Computed values

1. GaZr3 (Pm-3m), fixed Zr3Sn cell: r²SCAN electronic density of states near the Fermi level (within about 0.2 eV) 0.815 states/eV per atom, avg. Fermi velocity vF 3.304 10⁵ m/s, directionally averaged bare plasma frequency 3.731 eV, bulk resistivity × MFP, directional mean 14.36 10⁻¹⁶ Ω m²